Compound  Space group  System  Method  Remark  Result  observed
trigonal ordered Ge0.5Si4.5C  P3m1  -  GGA-PBEsol  -  DOS within ~0.4 eV of EF 0.120 states/eV per atom  -
NiPt  P-6m2  (11-20) surface, 5.4 Å film  GGA-PBEsol  -  surface energy σ 2.32 J m⁻²  -
β-Si3N4  -  (0001) slab, 5.9 Å thick  GGA-PBEsol  doubtful: it includes the strain energy of another functional's geometry  surface energy σ 2.90 J m⁻²  Si3N4 (phase not stated): mean surface energy 1.8 J/m² (clean powder)
HfTiSi3Ge  Cm  Mg substituting for Ti (site 1 of 2), 1 in 4  GGA-PBEsol  -  substitutional energy 2.55 eV  -
trigonal Ge2Sb2S5  P-3m1  2D sheet, 1 layer thick  rev-vdW-DF2  -  cleaving energy 0.30 J m⁻²  -
CuAl2-type CrSb2  -  (101) slab, 4.3 Å thick  LDA  -  largest atomic spin magnetic moment 3.548 μ_B  -
trigonal Ba2Sr3Ta2Nb2O15  P3m1  -  GGA-PBEsol  -  V/N 13.5 A^3/atom  -
orthorhombic ordered Ge0.5Si0.5O2  C222_1  -  LDA  -  calculated maximum bandgap in the neighbourhood of the Fermi energy 4.322 eV; calculated gap between the highest occupied and lowest unoccupied levels 4.322 eV  -
orthorhombic LaAlO3  Imma  zinc atom occupying an aluminum lattice site, 1 out of 8  PET-OMat-S (machine-learned potential)  -  substitutional energy 5.42 eV  -
hexagonal MnTe  P6_3/mmc  (11-20) slab, 4.2 Å thick  GGA-PBE  not the ground state  mean nearest-neighbor separation 2.763 Å; slab thickness between the outermost nuclei 2.947 Å; shortest interatomic contact 2.763 Å  -
orthorhombic NbMoIr2Si2  Pmc2_1  -  GGA-PBE  -  net magnetic moment μ 0.09 μB per atom  -
ZrV2  I41/amd  under -1.2% of biaxial strain in the (001) plane  r²SCAN  -  DOS within ~0.4 eV of EF 1.738 states/eV per atom  -
monoclinic ordered Ge0.25Si0.75  C2/m  (100) slab, H-terminated 18.9 Å slab  LDA  -  film thickness t between the outermost non-hydrogen atom centers 16.46 Å; minimum pair distance r_min (H atoms omitted) 2.329 Å  -
rhombohedral NiFe  R-3m  (10-10) slab, 5.1 Å thick  GGA-PBE  -  net magnetic moment μ 1.80 μB per atom  -
TiPtSiGe  Pmc21  -  r²SCAN  -  calculated band-gap energy 0.00 eV  -
hexagonal AgAl  P-6m2  (11-20) slab, 7.4 Å thick  PBE+D3(BJ)  doubtful: it includes the strain energy of another functional's geometry  surface energy σ 1.28 J m⁻²  -